## monoclinic HfO2 (space group P21/c), In on Hf's site next to Sc on Hf's site, charge -1, spin 1/2, about C1 symmetry, nucleus: Sc with 7 O at 2.09 to 2.26 Å, part of the defect, 2.1 Å from the atom with the most spin
DD-PBE0 on HSE06 geometries results
remark: transition-metal guests' couplings missed their lab check; a lower, rearranged state exists
Fermi contact hyperfine coupling of ⁴⁵Sc: -15.4 MHz
anisotropic hyperfine constant b of ⁴⁵Sc (A∥ = a + 2b): -0.64 MHz

## baddeleyite (zirconium oxide), Ta incorporated on the Zr sublattice adjacent to Sc incorporated on the Zr sublattice, charge +1, spin 1/2, about C1 symmetry, nucleus: Sc with 7 O at 2.06 to 2.27 Å, part of the defect, 2.14 Å from the atom with the most spin
DD-PBE0 on HSE06 geometries results
remark: transition-metal guests' couplings missed their lab check
Fermi contact hyperfine coupling of ⁴⁵Sc: -13.1 MHz
anisotropic hyperfine constant b of ⁴⁵Sc (A∥ = a + 2b): 0.40 MHz